Computed values

Q: What does r²SCAN give for a Co substitutional on Ir (Co<sub>Ir</sub>) (next to 6 Al, 4 Ir, 2 Ru and 2 Ti) in Al<sub>4</sub>Ir<sub>3</sub>Ru<sub>3</sub>Ti<sub>2</sub> (Imm2) (1 in 6)?
A: The lattice constant a is 4.229 Å, the lattice constant b is 4.262 Å, the lattice constant c is 18.08 Å, the mean distance from the doped site to its 14 nearest neighbours is 2.766 Å and the change in volume per atom is -0.969 %.

Q: What does r²SCAN give for InTa<sub>3</sub> (Pm-3n)?
A: The lattice constant a is 5.299 Å.